Within r²SCAN+rVV10, Tl2Cu2MnTe4 (No. 12) is found to have a calculated band gap with spin-orbit coupling of 0.00 eV.